Computed values

Task: estimate the HSE06 result for N on O's site in HfO2 (space group Pca21) (on the O site with 4 Hf neighbours at a mean 2.18 Å, net spin 0 μB at charge +5 and 1 μB at charge +4, in a metastable form at charge +5) (remark: it has rearranged away from the named sites; one charge is never the lowest (negative U); an unsure charge correction; a lower structure may be missing; such energies were too low in their lab check).
Answer: E_em^vert (e⁻ capture, initial q = +5) 4.44 eV and E_abs for hole photoemission to the valence band from q = +5 (vertical) 1.65 eV